formula, symmetry, case, theory, remark, result
Ta3N5, Cmcm, "C on Ta's site, on the 8f site with 6 N neighbours at a mean 2.09 Å", HSE06, -, "closest carbon–nitrogen distance, charge state +3 1.45 Å; carbon displacement from the lattice site in the +3 charge state 0.73 Å; closest carbon–nitrogen distance, charge state -1 1.37 Å; carbon displacement from the lattice site in the -1 charge state 1.10 Å"
beta-Si3N4, -, substitutional C on the Si site (C_Si), HSE06, this charge state isn't settled, "closest carbon–nitrogen distance, charge state -2 1.50 Å; carbon displacement from the lattice site in the -2 charge state 0.91 Å"
monoclinic Al7 In1 N8, "Cm, #8", "substitutional C on the Al site (C_Al), chemically ordered alloy, 4b site, 4 N neighbors, mean bond length 1.89 Å", r²SCAN, -, "closest carbon–nitrogen distance, charge state +1 1.40 Å; carbon displacement from the lattice site in the +1 charge state 0.56 Å; closest carbon–nitrogen distance, charge state 0 1.45 Å; carbon displacement from the lattice site in the 0 charge state 0.66 Å; closest carbon–nitrogen distance, charge state -1 1.39 Å; carbon displacement from the lattice site in the -1 charge state 1.18 Å"
monoclinic Al3 N4 Y1, "Cm, #8", "substitutional C on the Al site (C_Al), atomically ordered alloy, substitution at the 2a Wyckoff site, 4 neighbouring N atoms, average site–N distance 1.96 Å", r²SCAN, -, "closest carbon–nitrogen distance, charge state +1 1.36 Å; carbon displacement from the lattice site in the +1 charge state 0.87 Å; closest carbon–nitrogen distance, charge state -1 1.36 Å; carbon displacement from the lattice site in the -1 charge state 1.20 Å"
hexagonal BN, -, substitutional C on the B site (C_B), r2SCAN+rVV10, -, "closest carbon–nitrogen distance, charge state +1 1.37 Å; carbon displacement from the lattice site in the +1 charge state 0.00 Å; closest carbon–nitrogen distance, charge state -1 1.48 Å; carbon displacement from the lattice site in the -1 charge state 0.48 Å"
wurtzite AlN, P63mc, C on N's site, HSE06, -, "closest carbon–nitrogen distance, charge state +5 1.19 Å; carbon displacement from the lattice site in the +5 charge state 1.99 Å; closest carbon–nitrogen distance, charge state +4 1.27 Å; carbon displacement from the lattice site in the +4 charge state 1.73 Å; closest carbon–nitrogen distance, charge state +3 1.39 Å; carbon displacement from the lattice site in the +3 charge state 0.86 Å"